{"formula": "HfS₄Zr", "sg": "No. 12", "case": "(100) plane strained biaxially by +1%", "xc": "HSE06@PBE", "calculated band gap [eV]": 1.73}
{"formula": "InP", "case": "(001) plane strained biaxially by -4.5%", "xc": "GW (G0W0 from PBE)", "calculated band gap [eV]": 1.00, "experiment": "unstrained InP (F-43m): band gap 1.29 eV (298 K)"}
{"formula": "F₂Na₄Se₂Sr", "sg": "No. 123", "case": "at the lattice parameters of Na₄SrTe₂F₂", "xc": "HSE06@PBE", "calculated band gap [eV]": 2.32}
{"formula": "Ge₂SbScTe₅", "sg": "No. 156", "xc": "GW (G0W0 from PBEsol)", "calculated band gap [eV]": 0.56}
{"formula": "In₂SSe", "case": "2D slab", "xc": "HSEsol", "calculated band gap [eV]": 2.60}
{"formula": "wurtzite AlN", "sg": "P63mc", "case": "-0.8% uniaxial strain along [11-20]", "xc": "HSE06@PBE", "calculated band gap [eV]": 5.60, "experiment": "unstrained AlN (wurtzite, P63mc): band gap 6.1 eV (0 K)"}
{"formula": "HfSnSe4", "sg": "P-3m1", "case": "at 3 GPa", "xc": "HSE06", "remark": "doubtful: the k-points may have missed a band edge, or a crossing of bands", "calculated band gap [eV]": 0.58}
{"formula": "CdMgO₆Zn₄", "sg": "No. 156", "xc": "HSE06@PBE", "calculated band gap [eV]": 1.80}
{"formula": "AgAsClIn", "sg": "No. 156", "case": "(0001) plane strained biaxially by -2%", "xc": "BLYP", "calculated band gap [eV]": 0.00}
{"formula": "Cd₅Mg₃O₈", "sg": "No. 6", "case": "at the lattice parameters of Mg₃Zn₅O₈", "xc": "HSE06@PBE", "calculated band gap [eV]": 1.95}
{"formula": "Se₂TaTe₂W", "sg": "No. 187", "xc": "revTPSS", "calculated band gap [eV]": 0.00}
{"formula": "Cu₂NiSe₃", "sg": "No. 187", "case": "at p = 6 GPa", "xc": "HSE06", "calculated band gap [eV]": 0.00}
{"formula": "anatase O₂Ti", "sg": "No. 141", "case": "(100) plane strained biaxially by +0.8%", "xc": "PBE", "calculated band gap [eV]": 2.12, "experiment": "unstrained O2Ti (anatase, I41/amd): band gap 3.2 eV (bulk value)"}
{"formula": "IrNiSi₂Ti₂", "sg": "No. 11", "case": "ε_[001] = -1.5%, uniaxial", "xc": "PBE", "calculated band gap [eV]": 0.00}
{"formula": "HfLi₈O₆", "sg": "No. 148", "xc": "HSE06@PBE", "calculated band gap [eV]": 7.20}
{"formula": "InSb", "case": "at the lattice parameters of GaSb", "xc": "HSE06+D3(BJ)-ATM+SOC", "calculated band gap [eV]": 1.17, "experiment": "unstrained InSb (sphalerite, F-43m): band gap 0.17 eV (300 K, direct)"}
{"formula": "CdO₈W₂Zn", "sg": "No. 3", "case": "(100) biaxial strain, ε∥ = +1.6%, ε⊥ = 0", "xc": "PBE0", "calculated band gap [eV]": 5.02}
{"formula": "Li₉NP₂", "sg": "No. 166", "case": "(101̄0) biaxial strain, ε∥ = +3%, ε⊥ = 0", "xc": "HSE06@PBE", "calculated band gap [eV]": 1.74}
{"formula": "As₂In₃Sb", "sg": "No. 1", "case": "(010) biaxial strain, ε∥ = +2.25%, ε⊥ = 0", "xc": "LDA", "calculated band gap [eV]": 0.00}
{"formula": "Mo2Fe", "sg": "Fmmm", "xc": "PBE", "calculated band gap [eV]": 0.00}
{"formula": "AgBiCl₆Rb₂", "sg": "No. 123", "case": "at p = 4 GPa", "xc": "PBE", "calculated band gap [eV]": 0.00}
{"formula": "Pb₂SSe", "case": "2D slab, uniaxial ε = +4% along the shortest lattice translation", "xc": "vdW-DF-cx", "calculated band gap [eV]": 0.93}
{"formula": "CoPd₂PtSi₄", "sg": "No. 6", "case": "ε_[001] = +1.5%, uniaxial", "xc": "r²SCAN", "calculated band gap [eV]": 0.00}
{"formula": "AsMg₃P", "sg": "No. 67", "xc": "GW (G0W0 from PBE)", "calculated band gap [eV]": 1.03}